According to r²SCAN+rVV10, Cs2Hg2SnBr4 [I4/mmm] has a field gradient Vzz (Br) of 14.5 ×10²¹ V/m², a field gradient's asymmetry (Br) of 0.11, a quadrupole coupling size (Br) of 109 MHz and a highest NQR line (Br) of 54.4 MHz. At the r²SCAN+U level, Na₄Cu(P₃O₉)₂·4H₂O [P-1] shows a mean Bader charge (Na) of 0.91 e, a mean Bader charge (Cu) of 1.38 e, a mean Bader charge (H) of 0.63 e, a mean Bader charge (P) of 3.85 e and a mean Bader charge (O) of -1.51 e. At the DFT-r2SCAN level, PtNi₅ [P-62m] shows an electrons per atom (filled shells, Ni 3d) of 8.8, a band centre from the Fermi level (filled shells, Ni 3d) of -2.21 eV, an electrons per atom (filled shells, Pt 5d) of 9.0 and a band centre from the Fermi level (filled shells, Pt 5d) of -4.26 eV. According to DFT-r2SCAN, Sn₃La₁₀Te₃ [P-62m] has an elastic constant (C11) of 98.2 GPa, an elastic constant (C12) of 41.3 GPa, an elastic constant (C13) of 27.9 GPa, an elastic constant (C33) of 84.0 GPa and an elastic constant (C44) of 25.6 GPa. At the DFT-r2SCAN level, CoZrHf [Ima2] shows a states at the Fermi level of 0.76 per eV per atom. According to DFT-r2SCAN, NpCe₃Ca₄N₈ [R-3m] has a mean Bader basin volume (Ca) of 12.6 Å³, a mean Bader basin volume (Ce) of 16.6 Å³, a mean Bader basin volume (Np) of 17.2 Å³ and a mean Bader basin volume (N) of 16.5 Å³. According to DFT-r2SCAN, Ni₃V [Pmmn] has an elastic constant (C11) of 426 GPa, an elastic constant (C12) of 135 GPa, an elastic constant (C13) of 156 GPa, an elastic constant (C22) of 419 GPa, an elastic constant (C23) of 168 GPa and an elastic constant (C33) of 397 GPa. According to DFT-r2SCAN, ScPbNaF₆ [P-31c] has an electrons per atom (filled shells, F 2p) of 5.6 and a band centre from the valence band top (filled shells, F 2p) of -2.50 eV.